DFT results

The band of the Si-O stretch of O bonded to Al and Si (mixed with the Al-O stretch of O bonded to Al and Si; one mode per cell) at the reacting site after the step Al-O-H* + Hf(NMe2)4 → Al-O-Hf(NMe2)3* + HNMe2 (earlier: AlMe3 monomer binds at O-H and loses Me as CH4, then H2O replaces the grafted group's Me with OH, releasing CH4 (twice)) on α-cristobalite SiO2(101) with 4.9 single silanols per nm² (1.6 nm² cell) was studied in r2SCAN+rVV10 (remark: not checked against measurements; the product may have lower forms), where its infrared intensity (per cell, field normal to the surface) equals 120 km/mol.

Within rev-vdW-DF2, the band of the Si-H stretch of SiH bonded to three Si (4 modes per cell) beside the reacting site before the step GeCl4(g) → GeCl3* + Cl* (at two bonded surface atoms (bare Si and bare Si)) on H/Si(110) (H-capped everywhere but the reacting site) (computational cell 1.3 nm² in area) (remark: not checked against measurements) is found to have an infrared intensity (per cell, field normal to the surface) of 38 km/mol.

Within GGA-PBEsol, the band of the bend of NH bonded to two Si (mixed with the antisymmetric Si-N stretch of NH bonded to two Si; the higher in wavenumber of 2 such; one mode per cell) at the reacting site before the step N-HfCl(NH2)2* + NH3 → N-Hf(NH2)3* + HCl (earlier: HfCl4 binds at N-H and loses Cl as HCl, then NH3 replaces the grafted group's Cl with NH2, releasing HCl (twice)) on (0001)-oriented β-Si3N4 with 6.0 NH2 and 6.0 NH surface species per nm² (computational cell 1.5 nm² in area) (remark: not checked against measurements) is found to have an infrared intensity (per cell, field normal to the surface) of 3.7 km/mol.